First-principles data

[r2SCAN+DMFT at 600 K with a fixed double counting, paramagnetic] VPd5 in Cmmm, double counting: fixed, bands: r2scan, kelvin: 600: DMFT gap in the paramagnetic phase = 0.0 eV
[PBEsol+DMFT at 600 K with a fixed double counting, paramagnetic] Hf3 Mg4 N9 V2 in C2/m, double counting: fixed, bands: pbesol, kelvin: 600: DMFT gap in the paramagnetic phase = 0.0 eV, DMFT mass enhancement 1/Z = 1.88, DMFT electronic specific heat coefficient per formula unit = 31.9 mJ/(mol K²), maximum persistent local moment μ_loc (one Cartesian component, paramagnetic DMFT) = 0.78 μ_B, max. local √⟨m_z²⟩ (DMFT) = 1.84 μ_B